Calculated properties

4H-SiC (P63mc), Mg on Si's site next to a vacancy of C, on the hexagonal site of C and the quasi-cubic site of Si, net spin 1 μB at charge -1 and 0 μB at charge -2, in a metastable form at charge -1; r2SCAN + one-dimensional multiphonon theory with HSE06 coupling (remark: such values missed their lab check badly, and real capture can be far faster); direct multiphonon electron capture cross-section at room temperature, charge state -1: 4.6e-17 cm²
alpha-quartz O2Si (P3_221, trigonal), C in an interstitial position (C_i), overall spin moment 0 μB when the defect charge is 0, 1 μB when it is -1; DD-r2SCAN + one-dimensional multiphonon theory with HSE06 coupling (remark: one vibration describes it poorly; such values missed their lab check badly, and real capture can be far faster); direct multiphonon electron capture cross-section at room temperature, charge state 0: 1.1e-22 cm²
beta-Ga2O3 (C2/m, monoclinic), As at the O position (As_O), 3-fold Ga-coordinated O site, mean distance 1.91 Å, total magnetic moment 1 μB for q = 0 and 0 μB for q = -1; HSE06 + one-dimensional multiphonon theory (remark: one charge is never the lowest (negative U); such values missed their lab check badly, and real capture can be far faster); direct multiphonon electron capture cross-section at room temperature, charge state 0: 2.1e-15 cm²; direct multiphonon electron capture cross-section at 150 K, charge state 0: 2.8e-15 cm²; direct multiphonon electron capture cross-section at 450 K, charge state 0: 1.7e-15 cm²; direct multiphonon electron capture coefficient at room temperature for the defect in charge state 0: 4.7e-08 cm³/s; thermal activation energy of σ_n near 300 K, electron capture at q = 0: -0.01 eV
β-N4Si3, Bi at the Si position (Bi_Si), total spin moment of 1 μB in the 0 charge state and 0 μB in the -1 charge state, with a metastable structure in the 0 charge state; r2SCAN + one-dimensional multiphonon theory with HSE06 coupling (remark: it has rearranged away from the named sites; one charge is never the lowest (negative U); from an extrapolated curve; other routes probably dominate; near or past the s-wave limit, so it only shows fast capture; such values missed their lab check badly, and real capture can be far faster); direct multiphonon hole capture cross-section at room temperature, charge state -1: 4.2e-14 cm²
wurtzite GaN (P63mc), interstitial Ir, net spin 1 μB at charge 0 and 0 μB at charge -1; r2SCAN + one-dimensional multiphonon theory with HSE06 coupling (remark: other routes probably dominate; such values missed their lab check badly, and real capture can be far faster); direct multiphonon electron capture cross-section at room temperature, charge state 0: 4.1e-18 cm²
baddeleyite-type HfO2, Te at the O position (Te_O), 4-coordinate O site, mean O–Hf bond length 2.20 Å, spin-only moments 1 μB (charge +3) and 0 μB (charge +2), charge +2 in a higher-lying local minimum; DD-r2SCAN + one-dimensional multiphonon theory with HSE06 coupling (remark: it has rearranged away from the named sites; one charge is never the lowest (negative U); from an extrapolated curve; other routes probably dominate; such values missed their lab check badly, and real capture can be far faster); direct multiphonon electron capture cross-section at room temperature, charge state +3: 1.5e-24 cm²
GaInO4Zn (P2/m, monoclinic), vacancy on the In sublattice (V_In), ordered cation arrangement, at the In site with 6 O nearest neighbours, mean distance 2.19 Å, net magnetization 1 μB in charge state 0 and 2 μB in charge state -1, metastable structure in charge state 0; HISS + one-dimensional multiphonon theory with HSE06 coupling (remark: may be a broken-symmetry spin state; one charge is never the lowest (negative U); other routes probably dominate; near or past the s-wave limit, so it only shows fast capture; such values missed their lab check badly, and real capture can be far faster); direct multiphonon hole capture cross-section at room temperature, charge state -1: 4e-14 cm²
Ge, C-H pair (C_Ge–H_i), total spin moment of 1 μB in the 0 charge state and 0 μB in the -1 charge state, with a metastable structure in the -1 charge state; r2SCAN + one-dimensional multiphonon theory with HSE06 coupling (remark: such values missed their lab check badly, and real capture can be far faster); direct multiphonon electron capture cross-section at room temperature, charge state 0: 1.1e-14 cm²
Si, Al-Au pair (Al_Si–Au_Si), overall spin moment 1 μB when the defect charge is +1, 2 μB when it is 0; DD-r2SCAN + one-dimensional multiphonon theory with HSE06 coupling (remark: the spin is unsure; from an extrapolated curve; such values missed their lab check badly, and real capture can be far faster); direct multiphonon hole capture cross-section at room temperature, charge state 0: 1e-14 cm²
alpha-Al2O3 (R-3c), Se on O's site, net spin 1 μB at charge +1 and 0 μB at charge 0; HSE06 + one-dimensional multiphonon theory (remark: one charge is never the lowest (negative U); depends on where the coupling is taken; such values missed their lab check badly, and real capture can be far faster); direct multiphonon hole capture cross-section at room temperature, charge state 0: 4e-18 cm²; direct multiphonon hole capture cross-section at 150 K, charge state 0: 4e-18 cm²; direct multiphonon hole capture cross-section at 450 K, charge state 0: 6.1e-18 cm²; hole capture coefficient C_p at room temperature by direct multiphonon capture, initial charge state 0: 3.2e-11 cm³/s; activation energy of the hole capture cross section near 300 K for charge state 0: 0.02 eV
AlN, vacancy on the N sublattice (V_N), overall spin moment 0 μB when the defect charge is -1, 1 μB when it is -2; r2SCAN + one-dimensional multiphonon theory with HSE06 coupling (remark: the spin is unsure; a lower electronic state was found; the carrier changes its orbital on the way; a real capture probably passes through an excited state; from an extrapolated curve; depends on where the coupling is taken; such values missed their lab check badly, and real capture can be far faster); direct multiphonon electron capture cross-section at room temperature, charge state -1: 2.8e-22 cm²
OZn, N in an interstitial position (N_i), overall spin moment 0 μB when the defect charge is +3, 1 μB when it is +2; HSE06 + one-dimensional multiphonon theory (remark: the same atoms are lower as another defect; one charge is never the lowest (negative U); the carrier changes its orbital on the way; from an extrapolated curve; other routes probably dominate; such values missed their lab check badly, and real capture can be far faster); direct multiphonon electron capture cross-section at room temperature, charge state +3: 1.1e-16 cm²; direct multiphonon electron capture cross-section at 150 K, charge state +3: 2e-16 cm²; direct multiphonon electron capture cross-section at 450 K, charge state +3: 7.2e-17 cm²; direct multiphonon electron capture coefficient at room temperature for the defect in charge state +3: 2.6e-09 cm³/s; thermal activation energy of σ_n near 300 K, electron capture at q = +3: -0.02 eV